r2SCAN on r2SCAN+rVV10 geometries gives a surface O atom (bonded to H and Si, and to Hf of the adsorbate; level with the adsorbate-free surface's top heavy atom) beside the adsorbed product of the step O-HfCl(OH)2* + H2O → O-Hf(OH)3* + HCl (earlier: HfCl4 binds at O-H and loses Cl as HCl, then H2O replaces the grafted group's Cl with OH, releasing HCl (twice)) on OH-terminated α-cristobalite SiO$_2$(101) bearing 4.9 single Si–OH groups per square nanometer (adsorbed at an areal density of 0.61/nm²) (remark: the product may have lower forms) a Bader charge of O (ground state) of -1.45 e and a Bader charge of O (with the core hole, counting its charge) of -0.92 e.